Simulation summary

According to HSE06, Ir replacing Ti (Ir_Ti) in antiferrodistortive TiSrO3 (charge +2, spin 3/2, about C1 symmetry, nucleus: Ir with 6 O at 1.89 to 1.92 Å, part of the defect and with the most spin) (remark: transition-metal guests' couplings missed their lab check; much of the isotropic part may be the PAW potential's error; the PAW potential made test molecules' isotropic parts too large; some of the distortion may be the host's own; the orbital term is left out, and may be large; the isotropic part lacks core polarization; in a test radical the isotropic part was over 25% off the all-electron value) has an isotropic ¹⁹³Ir hyperfine coupling a of -74.7 MHz.
At the r2SCAN ΔSCF on r2SCAN+rVV10 geometries level, a surface O atom (bonded to H and Ge, and to Hf of the adsorbate; 0.1 Å above the adsorbate-free surface's top heavy atom) beside reacted HfCl4 (split into Cl3HHfO (with OH from the slab, on O) and Cl (on Ge)) on Ge(100)-2×1 surface saturated with H–Ge–Ge–OH dimers, all oriented the same way within a row (coverage 0.78 per nm²) (remark: its lab check passed, but had no case like this; other products may be lower) shows a core-level O 1s binding energy (from the vacuum level of the adsorbate-free surface, calibrated to one measured line) of 537.05 eV.
At the r2SCAN level, (111) cleavage through a layer of substitutional Al on Co sites in CoSi2 in No. 225 (fluorite-type structure, 2.05 Al per nm² or 1 per 4 primitive cells of the plane, neutral cell, cut between atomic planes 1.53 Å apart, with Si outermost on both sides, with Al on the relaxed surface after cleaving) shows a Bader charge of Al of 1.66 e, a shortest Al-Si distance of 2.411 Å and a height of Al above the outermost host atom of -0.07 Å.
At the r2SCAN on HSE06 geometries level, the C-W pair (C_O–W_Hf) in ordered Hf0.5Zr0.5O2 in No. 7 (polar orthorhombic phase, Hf and Zr in alternate (001) planes, charge -1, spin 1/2, on the O site with 1 Hf and 2 Zr at a mean 2.11 Å, about C1 symmetry, nucleus: Zr with 7 O at 2.04 to 2.24 Å, 3.41 Å from the atom with the most spin) (remark: not checked against measurements) shows a quadrupole coupling eQVzz/h of ⁹¹Zr of -19.4 MHz.
At the PBEsol + Boltzmann transport level, CoYSi2 in No. 63 (remark: the same calculation in r2SCAN missed its lab check) shows a phonon-limited resistivity at 295 K (along a) of 20.4 μΩ cm, a phonon-limited resistivity at 295 K (along b) of 70.1 μΩ cm, a phonon-limited resistivity at 295 K (along c) of 15.3 μΩ cm and a phonon-limited resistivity at 295 K (averaged over directions) of 23.3 μΩ cm.
At the r2SCAN level, dissolved V in RhSi in Pnma (rich limits set by the pure elements or spontaneous vacancies, ignoring other compounds) (remark: not checked against measurements) shows an equilibrium activation energy of diffusion as an interstitial, from its most stable site (Rh-rich) of 3.22 eV and an equilibrium activation energy of diffusion as an interstitial, from its most stable site (Si-rich) of 4.00 eV.
At the rev-vdW-DF2 level, CH2CC* on Al-terminated NiAl(100) (remark: this method missed its lab check) shows a formation energy (against CH4(g) and H2(g)) of 3.12 eV.
At the r2SCAN level, the Mg-N pair (Mg_B–N_B) in hexagonal BN (at the measured lattice, charge +1) (remark: such values missed their lab check, which had only other elements) shows an initial-state B 1s binding-energy shift from the perfect crystal (one atom 2.3 Å from the defect's centre, the lower in value of 2 sorts there) of 0.75 eV, an initial-state B 1s binding-energy shift from the perfect crystal (one atom 2.3 Å from the defect's centre, the higher in value of 2 sorts there) of 1.63 eV, an initial-state B 1s binding-energy shift from the perfect crystal (one atom 3.1 Å from the defect's centre, the lower in value of 2 sorts there) of -0.21 eV, an initial-state B 1s binding-energy shift from the perfect crystal (one atom 3.1 Å from the defect's centre, the higher in value of 2 sorts there) of -0.08 eV, an initial-state B 1s binding-energy shift from the perfect crystal (one atom 3.4 Å from the defect's centre) of -0.39 eV and an initial-state B 1s binding-energy shift from the perfect crystal (one atom 3.7 Å from the defect's centre, the lower in value of 2 sorts there) of 1.66 eV.
At the HSE06 on r2SCAN geometries level, an In atom (bonded to 6 O at 2.12 to 2.30 Å) in amorphous 1:2:1 indium-gallium-zinc oxide (defect-free, quenched sample 6) (remark: such values missed their lab check, which had only other elements; a learned potential made the glass; the sign means little, as η is near 1) shows a quadrupole coupling C_Q of ¹¹⁵In of 194 MHz.
At the rev-vdW-DF2 level, Al(CH3CH(CH2)CH3)3 adsorbed on Al/Sc-terminated Al3Sc(111) precovered with 6.9 Cl per nm² (2.03 nm² cell) shows a net Bader charge on the adsorbate of 0.06 e, a work function change on adsorption of 0.25 eV and a highest harmonic wavenumber of the adsorbate of 2999 cm-1.
According to PBEsol on HSE06 geometries, the Ca-N pair (Ca_Al–N_O) in α-Al2O3 (charge +1, spin 1/2, about C1 symmetry, nucleus: O with 1 N at 1.42 Å and 2 Al at 1.87 to 2.07 Å, 1.42 Å from the atom with the most spin) (remark: this charge is never the stable one) has an isotropic ¹⁷O hyperfine coupling a of -4.15 MHz, an axial ¹⁷O hyperfine coupling b (A∥ = a + 2b) of -15.7 MHz, a quadrupole coupling eQVzz/h of ¹⁷O of -12.9 MHz and a net spin on the atom (in its Voronoi cell) of 0.082 electrons.
According to r2SCAN, a Zn atom (neighbours O at 1.90, 2.01 and 2.05 Å; H at 1.62 Å; nearest metal Zn at 2.97 Å; 1.62 Å from the defect) at an O vacancy holding one H (charge -1; as H on metal; the missing O was bonded to 2 In and 1 Zn; nearest metals Zn at 1.9 Å, In at 2.1 Å, In at 2.2 Å, Zn at 2.6 Å and Zn at 2.9 Å) in non-crystalline In-Zn oxide of metal composition In:Zn = 1:3 (remark: such values missed their lab check; a learned potential made the glass; it may ionize in a larger cell; metals trap two of the electrons, and in HSE06 such forms are almost never as stable as charge +1) has a quadrupole coupling C_Q of ⁶⁷Zn of -23.9 MHz and a field-gradient asymmetry η of 0.14.
At the RPBE on rescaled r2SCAN geometries level, F bound to the V vacancy in V2N in No. 162 (F next to 3 V and 1 N, including the vacancy's formation, F taken from F2 gas, removed V referred to the pure element) (remark: not checked against measurements) shows a solution energy (without zero-point energy) of 0.59 eV and a solution energy (with zero-point energy from r2SCAN) of 0.62 eV.
At the r2SCAN+rVV10 level, a freestanding HfO2 membrane with (010) faces and 6 cation layers, derived from the antipolar orthorhombic Pbca polymorph (indexed on a 10.0 × 5.2 × 5.0 Å cell, with 2 × (O replaced by 2 F) on each face per 50 Å² cell) (remark: not checked against measurements; the k-mesh can miss a band edge) shows an electron affinity (from the bulk band edge, mean of both faces) of 3.44 eV.
At the r2SCAN molecular dynamics level, a recoiling Al atom in AlF3 (α-AlF3 structure, bonded to 6 F, 176-atom cell at 0 K, kicked about 3° off [10-10], 40° from pointing at a bonded neighbour, on a line that passes 1.1 Å from the F atom 1.4 Å ahead, one trajectory after a recoil of 81 eV) shows a number of atoms left out of place (interstitial, shifted or on another element's site) of 8, a number of atoms that took a like atom's site of 3 and a final distance of the struck atom from its site of 4.4 Å.
At the r2SCAN+rVV10 level, orthorhombic antipolar Hf0.5Zr0.5O2 (space group No. 61, Pbca) containing scandium on 6.25% and tungsten on 3.12% of its cation sites (stress-free, one quasi-random Zr15Hf14Sc2WO64 cell) (remark: not checked against measurements) shows an energy relative to the polar Pca21 phase of -14.2 meV per formula unit.